When cubic YPd2Ga (Fm-3m, no. 225) is calculated with PET-OMAD-S (machine-learned potential), the elastic constant C11 is 137.7 GPa, the elastic constant C12 is 107.1 GPa and the elastic constant C44 is -21.74 GPa. We ran HSE06+D3(BJ) on trigonal H2Hg2O3 (P-3m1, no. 164) and found that its elastic constant C11 is 94.41 GPa, its elastic constant C12 is 68.92 GPa, its elastic constant C13 is 32.92 GPa, its elastic constant C33 is 76.32 GPa and its elastic constant C44 is 0.20 GPa. When trigonal K3LuNb2O8 (P-3m1, no. 164) is calculated with SevenNet-0 (machine-learned potential), the elastic constant C11 is 71.75 GPa, the elastic constant C12 is 48.24 GPa, the elastic constant C13 is 9.05 GPa, the elastic constant C33 is 70.44 GPa and the elastic constant C44 is 2.44 GPa. We ran SevenNet-l3i5 (machine-learned potential) on cubic ZrIrCuAl (F-43m, no. 216) and found that its elastic constant C11 is 173.3 GPa, its elastic constant C12 is 185.1 GPa and its elastic constant C44 is 4.54 GPa. When trigonal NaInS2 (P3m1, no. 156) is calculated with GGA-PBEsol, the elastic constant C11 is 85.35 GPa, the elastic constant C12 is 36.00 GPa, the elastic constant C13 is 25.64 GPa, the elastic constant C33 is 93.20 GPa and the elastic constant C44 is -2.83 GPa. We ran PET-MAD-S 1.6 (machine-learned potential) on tetragonal ZrNbSb (I4/mmm, no. 139) and found that its elastic constant C11 is 122.6 GPa, its elastic constant C12 is 126.9 GPa, its elastic constant C13 is 91.78 GPa, its elastic constant C33 is 221.6 GPa and its elastic constant C44 is 36.25 GPa. When cubic Na3NbSe4 (I-43m, no. 217) is calculated with PET-OMat-S (machine-learned potential), the elastic constant C11 is 30.53 GPa, the elastic constant C12 is 10.89 GPa and the elastic constant C44 is -8.84 GPa. When tetragonal Cu3Si4 (I4/mmm, no. 139) is calculated with PET-OMat-S (machine-learned potential) (remark: doubtful: the cell is unstable against strain in DFT), the elastic constant C11 is 99.44 GPa, the elastic constant C12 is 108.9 GPa, the elastic constant C13 is 76.66 GPa, the elastic constant C33 is 214.7 GPa and the elastic constant C44 is -13.10 GPa. When tetragonal Ti8Mo2CoNi (I4/mmm, no. 139) is calculated with PET-OMat-S (machine-learned potential), the elastic constant C11 is 166.7 GPa, the elastic constant C12 is 122.0 GPa, the elastic constant C13 is 96.87 GPa, the elastic constant C33 is 184.9 GPa and the elastic constant C44 is -381.6 GPa. When cubic Nb3AlC (Pm-3m, no. 221) is calculated with PET-OMat-S (machine-learned potential), the elastic constant C11 is 211.8 GPa, the elastic constant C12 is 149.7 GPa and the elastic constant C44 is -1.20 GPa. When NiGeSb (R-3m) is calculated with PET-OMat-S (machine-learned potential), the elastic constant C11 is 110.3 GPa, the elastic constant C12 is 50.79 GPa, the elastic constant C13 is 35.17 GPa, the elastic constant C33 is 103.8 GPa and the elastic constant C44 is -7.53 GPa. We ran PET-OMAD-S (machine-learned potential) on tetragonal Cs2HgSnSe4 (I-4, no. 82) and found that its elastic constant C11 is 40.50 GPa, its elastic constant C12 is 22.71 GPa, its elastic constant C13 is 12.16 GPa, its elastic constant C33 is 18.20 GPa and its elastic constant C44 is 5.52 GPa. When Mg2AuCu (Fm-3m) is calculated with EAM (force field), the elastic constant C11 is 81.63 GPa, the elastic constant C12 is 87.25 GPa and the elastic constant C44 is 51.42 GPa. When tetragonal TiRh2Al (P4/mmm, no. 123) is calculated with HSE (remark: doubtful: the cell is unstable against strain in DFT), the elastic constant C11 is 222.1 GPa, the elastic constant C12 is 278.7 GPa, the elastic constant C13 is 133.5 GPa, the elastic constant C33 is 394.8 GPa and the elastic constant C44 is 87.30 GPa. When tetragonal CdNi2Si2 (I4/mmm, no. 139) is calculated with PET-OMat-S (machine-learned potential), the elastic constant C11 is 154.3 GPa, the elastic constant C12 is 85.47 GPa, the elastic constant C13 is 108.5 GPa, the elastic constant C33 is 189.6 GPa and the elastic constant C44 is -8.36 GPa. We ran HSE on tetragonal Sn4Pb (I4/m, no. 87) and found that its elastic constant C11 is 66.53 GPa, its elastic constant C12 is 33.52 GPa, its elastic constant C13 is 53.25 GPa, its elastic constant C33 is 43.11 GPa and its elastic constant C44 is 23.01 GPa.